{"formula": "surface reaction cyclo[C(CH2CH3)CH2CH2CH2CHCH](ads) → cyclo[C(CH2CH3)CH2CH2CHCHCH](ads) + H(ads) on Ru(10-15)", "xc": "r²SCAN+rVV10//rev-vdW-DF2", "remark": "not checked against measurements", "surface reaction energy ΔE, each adsorbate in its own cell [eV]": -0.41}
{"formula": "SiH2N(C(CH3)(NCH3))(CH3)* → SiHN(C(CH3)(NCH3))(CH3)* + H* on the Cu(111) surface", "xc": "rev-vdW-DF2", "remark": "not checked against measurements", "surface reaction energy ΔE, each adsorbate in its own cell [eV]": 0.23}
{"formula": "the reaction Mo(cyclo[CCHCHCHCHCH])* → Mo* + cyclo[CCHCHCHCHCH]* on Mo(321)", "xc": "RPBE//rev-vdW-DF2", "remark": "this method puts whole depositions too far uphill", "surface reaction energy ΔE, each adsorbate in its own cell [eV]": 0.39}
{"formula": "the reaction Ir(cyclo[CH2CHCHCHCHCH])(MeCp)* → Ir(MeCp)* + cyclo[CH2CHCHCHCHCH]* on Ir(111)", "xc": "RPBE//rev-vdW-DF2", "remark": "this method puts whole depositions too far uphill", "surface reaction energy ΔE, each adsorbate in its own cell [eV]": -1.55}
{"formula": "amorphous SiO2 with 4.1 OH per nm²", "case": "reaction [C4H9O3P]H* + HfCl4 → [C4H9O3P]HfCl3* + HCl at a full inhibitor layer of butylphosphonic acid (bound by BuPO3H2 + OH* → PC4H10O3* + H2O; 3.4 per nm²), 1.45 nm² cell", "xc": "HSE06-D3(BJ)//r²SCAN+rVV10", "remark": "not checked against measurements; a chelated product may be lower; one patch of a glass that a learned potential made; the separated products may be too high; the slab has a lower form", "ΔE_rxn (separated reactants → separated products) [eV]": -0.89}
{"formula": "reaction Ti(N(CH3)2)2(NH2)(Cp)* + H* → Ti(N(CH3)2)(NH2)(Cp)* + HN(CH3)2* on N/Ti-terminated TiN(100)", "xc": "rev-vdW-DF2", "remark": "this method puts whole depositions too far uphill", "surface reaction energy ΔE, each adsorbate in its own cell [eV]": -1.24}
{"formula": "dimerized Si(100)-(2×1) surface saturated with one H atom per dimer atom", "case": "reaction Si-H* + MoO2Cl2 → Si-Cl* + MoHO2Cl at a full inhibitor layer of butylphosphonic acid (bound by BuPO3H2 + H* → PC4H10O3* + H2; 5.1 per nm²), in-plane cell area 1.18 nm²", "xc": "r²SCAN+rVV10", "remark": "not checked against measurements", "ΔE_rxn (separated reactants → separated products) [eV]": 1.34}
{"formula": "amorphous HfO2 surface bearing 6.7 OH groups per nm²", "case": "reaction O-H* + HfI4 → O-HfI3* + HI at a full inhibitor layer of acetylacetone (enol) (bound by Hacac + OH* → C5H7O2* + H2O; 3.3 per nm²), in-plane cell area 1.19 nm²", "xc": "HSE06-D3(BJ)//r²SCAN+rVV10", "remark": "not checked against measurements; a surface atom is drawn up, over an unknown barrier; one patch of a glass that a learned potential made", "ΔEr for forming the adsorbed products from the non-interacting reactants [eV]": -0.41, "ΔE_rxn (separated reactants → separated products) [eV]": 0.06}
{"formula": "Ti(CH3C(CH2)CH3)(CH3)Cl2* → Ti(CH3)Cl2* + CH3C(CH2)CH3* on the Al-terminated γ-TiAl(110) surface", "xc": "rev-vdW-DF2", "remark": "this method puts whole depositions too far uphill", "surface reaction energy ΔE, each adsorbate in its own cell [eV]": 0.00}